Calculated properties

Mg(OH)Br (magnesium hydroxybromide) (space group #186) by r2SCAN+rVV10 => net magnetic moment 0.00 μB/atom
ScHfAu4 (space group C2/m) by DFT (PBEsol) => net magnetic moment 0.00 μB/atom
RaNiO(O2) (space group Cmc21) by r2SCAN+U => net magnetic moment 0.00 μB/atom
Sn2OF2 (space group #12) by HSEsol => net magnetic moment 0.00 μB/atom
GaSi3C3N (space group #6) by DFT (r2SCAN) => net magnetic moment 0.00 μB/atom
VFe4CoSi2 (space group #160) by DFT (r2SCAN) => net magnetic moment 0.00 μB/atom
Nb4Pb3Te (space group #129) by r2SCAN+rVV10 => net magnetic moment 0.00 μB/atom
K3Ba2Bi5O15 (space group #166) by r2SCAN+rVV10 => net magnetic moment 0.00 μB/atom